First-principles data

With r2SCAN + spin-orbit coupling, we obtain for FeMoTa2 [P4/mmm] a Fe orbital magnetic moment (spin quantization axis along c) of 0.050 Bohr magnetons and a m_L(Fe) with spins along the a direction of 0.044 Bohr magnetons.
With r2SCAN+rVV10 shifted to the HSE06 gap, we obtain for In2LaCsBr6 [R3] a refractive index n (λ → ∞) of 1.94, an ε_∞ of 3.75, a n(589 nm) of 2.01, a long-wavelength Δn of 0.024, a birefringence (λ = 589 nm) of 0.029 and a V-number of 17.
Calculations on KInP2S7 [C2] with r²SCAN yield an In quadrupolar coupling magnitude of 44.9 MHz, a highest zero-field quadrupole resonance frequency of the In nuclei of 7.45 MHz, a principal component of the electric field gradient at the phosphorus site of 3.35 ×10²¹ V/m² and an electric field gradient asymmetry η at the phosphorus nucleus of 0.25.
With r2SCAN+U+rVV10, we obtain for VPb3Br8 [R-3m] a distance to the convex hull of 54 meV per atom, a density of 5.46 g/cc and a formation enthalpy with spin-orbit coupling of -0.969 eV/atom.
With r²SCAN, we obtain for Ga5Pd4Y2 [Fmmm] an Im ε_inter at ħω = 3 eV of 11 and an Im ε_inter at ħω = 5 eV of 7.8.
With r²SCAN, we obtain for AuRh3B [R-3m] a n(Rh 4d) per atom summed over filled states of 8.2, a mean energy of the filled rhodium 4d states measured from the Fermi level of -2.72 eV, a n(Au 5d) per atom summed over filled states of 9.6, a mean energy of the filled gold 5d states measured from the Fermi level of -4.30 eV, a n(B 2p) per atom summed over filled states of 2.3 and a mean energy of the filled boron 2p states measured from the Fermi level of -4.49 eV.
With r²SCAN, we obtain for Pd2RhRu [R3m] a minimum ruthenium–rhodium bond distance d_min of 2.58 Å, a minimum ruthenium–palladium bond distance d_min of 2.71 Å and a NN Pd–Pd separation of 2.74 Å.
Calculations on HfCs2S3 [Cmcm] with r2SCAN + spin-orbit coupling yield a band gap E_g including spin-orbit coupling (r2SCAN) of 2.35 eV.